orthorhombic In3Al2P4As (010) surface (Imm2), 6.1 Å thick film
functional: r²SCAN
conduction band minimum below the vacuum level: 4.85 eV

rhombohedral ScInSe2 (11-20) surface (R3m), 3.8 Å thick film
functional: MVS
conduction band minimum below the vacuum level: 3.54 eV

monoclinic In2SnBr2I2 (110) surface (C2/m), 12.4 Å thick film
functional: HSE06
conduction band minimum below the vacuum level: 3.48 eV

monoclinic Pb4SnS4Se (010) surface (Cm), 8.4 Å thick film
functional: HSE03
conduction band minimum below the vacuum level: 3.13 eV